First-principles data

Fe2Co3Sn (P-3m1) was studied in MACE-MPA-0 (machine-learned potential), where its formation energy equals -0.02 eV per atom.